Compound  Case  Functional  Remark  Result
clean m-HfO2(-111)  Zr atom (in C6H18N3Zr; bonded to 3 N, and to 3 O of the surface) of the adsorbed product of the step Zr(NMe2)4 → Zr(NMe2)3* + NMe2*, at a coverage of 0.76/nm²  r²SCAN ΔSCF on r²SCAN+rVV10 geometries  not checked against measurements; the product may have lower forms; less sure for a transition metal in a compound  zirconium 3d5/2 core-level binding energy shift relative to Zr with 4 N neighbours in gaseous Zr(NMe2)4 1.09 eV; initial-state part of the Zr 3d5/2 shift (relative to Zr bonded to 4 N in gaseous Zr(NMe2)4) 1.99 eV; final-state (screening) part of the Zr 3d5/2 shift (relative to Zr bonded to 4 N in gaseous Zr(NMe2)4) -0.90 eV
clean m-ZrO2(-111)  surface Zr atom (bonded to 6 O, and to O of the adsorbate; 1.4 Å below the adsorbate-free surface's top heavy atom; one of 2 alike) beside reacted dicobalt hexacarbonyl tert-butylacetylene (rearranged), at a coverage of 0.75/nm²  r²SCAN ΔSCF on r²SCAN+rVV10 geometries  its lab check passed, but had no case like this; other products may be lower; less sure for a transition metal in a compound  Zr 3d5/2 core-level shift with respect to the substrate line 0.08 eV; Zr 3d5/2 XPS shift due to initial-state effects, measured from the substrate's own peak 0.07 eV; Zr 3d5/2 core-level shift from the substrate line (final-state part only) 0.01 eV
hydroxyl-covered β-Ga2O3(010) slab with 5.8 terminal and 5.8 bridging OH per nm² of surface  Zr atom (in C9H17N2Zr; bonded to 2 N and 5 C, and to 3 O of the surface) of the adsorbed product of the step O-H* + ZrCp(NMe2)3 → O-Zr(C5H5)(NMe2)2* + HNMe2, at a coverage of 0.73/nm²  r²SCAN ΔSCF on r²SCAN+rVV10 geometries  not checked against measurements; the product may have lower forms; less sure for a transition metal in a compound  ΔEB Zr 3d5/2 relative to ZrCp(NMe2)3 in the gas phase, Zr with 3 N and 5 C neighbours 0.74 eV; initial-state part of the Zr 3d5/2 shift (relative to Zr bonded to 3 N and 5 C in gaseous ZrCp(NMe2)3) 1.57 eV; final-state (screening) part of the Zr 3d5/2 shift (relative to Zr bonded to 3 N and 5 C in gaseous ZrCp(NMe2)3) -0.83 eV